Within PBEsol, TiP in P63/mmc is found to have an out-of-plane (c-axis) ρλ product of 8.368 10⁻¹⁶ Ω m². Within r2SCAN, beta-LiAl (+1% biaxial strain in the (001) plane) is found to have an out-of-plane (c-axis) ρλ product of 58.77 10⁻¹⁶ Ω m², a total energy per atom referenced to zero strain of 0.721 meV/atom and an average in-plane stress (tensile positive) of 0.716 GPa. Nb2ZrC3 in P-3m1 was studied in r2SCAN, where its out-of-plane (c-axis) ρλ product equals 12.80 10⁻¹⁶ Ω m². Within PBEsol, C15 TaV2 (+1% biaxial strain in the (001) plane) is found to have an out-of-plane (c-axis) ρλ product of 7.763 10⁻¹⁶ Ω m², a total energy per atom referenced to zero strain of 1.883 meV/atom and an average in-plane stress (tensile positive) of 2.113 GPa. Within r2SCAN, trigonal AgCuSn2 intermetallic in P3m1 is found to have an out-of-plane (c-axis) ρλ product of 8.752 10⁻¹⁶ Ω m². phi-AgIn2 in I4/mcm (-0.5% biaxial strain in the (001) plane) was studied in PBEsol, where its out-of-plane (c-axis) ρλ product equals 9.808 10⁻¹⁶ Ω m² and its average in-plane stress (tensile positive) equals -0.687 GPa. tetragonal scandium aluminum carbide Sc2AlC2 in I4/mmm was studied in r2SCAN, where its out-of-plane (c-axis) ρλ product equals 10.48 10⁻¹⁶ Ω m². Within r2SCAN, trigonal Pd2AuInSn intermetallic in P3m1 is found to have an out-of-plane (c-axis) ρλ product of 14.11 10⁻¹⁶ Ω m².